compound; space group; case; method; remark; effective mass of electrons [mₑ]
ordered Ge₀.₀₆₂₅Si₀.₉₃₇₅; Amm2; under biaxial strain of +1.5% in the (010) plane; revTPSS; doubtful; 0.48